DFT results

Crystal, System, Theory, Remark, Quadrupole coupling C_Q of ¹⁷O [MHz], Field-gradient asymmetry η
amorphous InGaZnO4, "O atom (bonded to 1 In, 1 Ga and 2 Zn; 3.09 Å from the defect) at an O vacancy (charge 0; the missing O was bonded to 3 In; nearest metals In at 1.7 Å, In at 1.8 Å, In at 2.1 Å, Zn at 3.1 Å and In at 3.2 Å)", r²SCAN, such values missed their lab check; a learned potential made the glass, -1.77, 0.26